DFT results

formula; space group; system; method; result
intermetallic CoPt₂Ni; No. 166; (112̄0)-oriented surface, film thickness 8.0 Å; r2SCAN; total magnetic moment per atom 0.95 Bohr magnetons per atom
Sr₂ZnGeN; No. 2; neutral V_Zn, supercell size: 30 atoms; PBEsol; D(E) averaged from about 0.4 eV below to about 0.4 eV above EF 0.214 states/eV per atom
HfZrNbS₆ (hafnium zirconium niobium sulfide); No. 149; -; rVV10; E_f -1.47 eV atom⁻¹
copper germanium sulphide (Cu₂GeS₃); No. 8; Pd_Ge, 1 out of 5; HISS; D(E) averaged from about 0.4 eV below to about 0.4 eV above EF 0.103 states/eV per atom